transition-state theory on r²SCAN+rVV10 gives an isolated Au adatom at the A-type step (square microfacet) of Ir(111) (remark: this method missed its lab check on barriers) a rate per path of hopping on the terrace (25 °C) of 1.1e+09 s⁻¹, a rate per path of hopping on the terrace (100 °C) of 4.6e+09 s⁻¹, a rate per path of hopping on the terrace (250 °C) of 2.3e+10 s⁻¹ and a rate per path of hopping on the terrace (400 °C) of 5.6e+10 s⁻¹.
transition-state theory on r²SCAN+rVV10 predicts that an isolated Bi adatom at the A-type step (square microfacet) of Al(111) (remark: this method missed its lab check on barriers) has a rate per path of hopping on the terrace (25 °C) of 1.5e+09 s⁻¹, a rate per path of hopping on the terrace (100 °C) of 5.9e+09 s⁻¹, a rate per path of hopping on the terrace (250 °C) of 2.8e+10 s⁻¹ and a rate per path of hopping on the terrace (400 °C) of 6.8e+10 s⁻¹.